DFT results

crystal	space group	functional	DOS effective mass md* of the conduction band [mₑ]	CB effective density of states at room temperature [cm⁻³]	energy difference between the first and second conduction bands [eV]	effective mass of holes [mₑ]	density-of-states mass md* for holes [mₑ]	hole effective density of states (Nv) at room temperature [cm⁻³]
NaLiHfO3	C2/c	r2SCAN	0.95	2.3e+19	0.74	2.3	2.6	1e+20
In4SnSe4	No. 205	r²SCAN+rVV10	0.14	1.4e+18	0.61	1.1	2.4	9.1e+19